We ran r2SCAN+rVV10 on an M-phase (P21/c) ZrO2 (001) film with 8 layers of metal ions and vacuum on both sides (with 2 × (O replaced by 2 F) on each face per 27 Å² cell) (remark: not checked against measurements) and found that its distance between cation planes 1 and 2, counting inward from the surface (average of top and bottom faces) is 2.622 Å, its distance between cation planes 2 and 3, counting inward from the surface (average of top and bottom faces) is 2.593 Å, its distance between cation planes 3 and 4, counting inward from the surface (average of top and bottom faces) is 2.604 Å and its distance between cation planes 4 and 5, counting inward from the surface (average of top and bottom faces) is 2.605 Å. We ran r2SCAN+rVV10 on a free-standing (010) slab of polar orthorhombic (Pca21) HfO2 with 2 cation layers (polar axis c, in-plane lattice relaxed, with areas as cut, bare) (remark: not checked against measurements; the film left that phase as it relaxed, and what it became depends on the search) and found that its distance between cation planes 1 and 2, counting inward from the surface (average of top and bottom faces) is 2.092 Å. When an unsupported (001) slab of rutile GeO2 (space group P42/mnm) containing 3 cation layers (bare, held to its symmetry) is calculated with r2SCAN+rVV10 (remark: not checked against measurements; keeps its phase only while its symmetry is held), the distance between cation planes 1 and 2, counting inward from the surface (average of top and bottom faces) is 1.334 Å. We ran r2SCAN+rVV10 on a free-standing (011) slab of polar orthorhombic (Pca21) Hf0.5Zr0.5O2 with 8 cation layers (polar axis c, Hf and Zr in alternate planes, with 3 H2O taken up on each face per 37 Å² cell) (remark: not checked against measurements) and found that its interplanar spacing of cation planes 1 and 2, indexed from the surface the polarization points toward is 1.635 Å, its interplanar spacing of cation planes 2 and 3, indexed from the surface the polarization points toward is 1.852 Å, its interplanar spacing of cation planes 3 and 4, indexed from the surface the polarization points toward is 1.785 Å, its interplanar spacing of cation planes 4 and 5, indexed from the surface the polarization points toward is 1.820 Å, its interplanar spacing of cation planes 5 and 6, indexed from the surface the polarization points toward is 1.779 Å and its interplanar spacing of cation planes 6 and 7, indexed from the surface the polarization points toward is 1.775 Å. When an unsupported ultrathin film of alpha-phase Al2O3 (corundum, R-3c) consisting of 8 cation layers parallel to (0001) (indexed on a 4.8 × 4.8 × 13.0 Å cell, at +2% biaxial strain, bare) is calculated with r2SCAN+rVV10 (remark: not checked against measurements), the distance between cation planes 1 and 2, counting inward from the surface (average of top and bottom faces) is 1.677 Å, the distance between cation planes 2 and 3, counting inward from the surface (average of top and bottom faces) is 2.211 Å, the distance between cation planes 3 and 4, counting inward from the surface (average of top and bottom faces) is 2.160 Å and the distance between cation planes 4 and 5, counting inward from the surface (average of top and bottom faces) is 2.126 Å. When a free-standing (110) film of 4 cation layers cut from rutile (P42/mnm) SnO2 (bare) is calculated with r2SCAN+rVV10 (remark: not checked against measurements), the distance between cation planes 1 and 2, counting inward from the surface (average of top and bottom faces) is 3.399 Å and the distance between cation planes 2 and 3, counting inward from the surface (average of top and bottom faces) is 3.353 Å. We ran r2SCAN+rVV10 on a free-standing (110) film of 5 cation layers cut from α-PbO2-type (Pbcn) TiO2 (indexed on a 4.5 × 5.5 × 4.9 Å cell, bare) (remark: not checked against measurements) and found that its distance between cation planes 1 and 2, counting inward from the surface (average of top and bottom faces) is 3.471 Å and its distance between cation planes 2 and 3, counting inward from the surface (average of top and bottom faces) is 3.467 Å. When a free-standing (-201) film of 6 cation layers cut from β (C2/m) Ga2O3 (indexed on a 12.2 × 3.0 × 5.8 Å cell, 2×1 cell, with 2 × (O replaced by 2 F) on each face per 45 Å² cell) is calculated with r2SCAN+rVV10 (remark: not checked against measurements), the distance between cation planes 1 and 2, counting inward from the surface (average of top and bottom faces) is 1.943 Å, the distance between cation planes 2 and 3, counting inward from the surface (average of top and bottom faces) is 2.815 Å and the distance between cation planes 3 and 4, counting inward from the surface (average of top and bottom faces) is 1.852 Å.